## periodic bulk crystal of YF3 in Pnma, etch reaction YF3(s) + 3 CH4(g) → Y(CH3)3(g) + 3 HF(g)
ωB97M-V//r2SCAN+rVV10 results
remark: only r2SCAN+rVV10 has a lab check's verdict
overall reaction energy per atom removed: 13.02 eV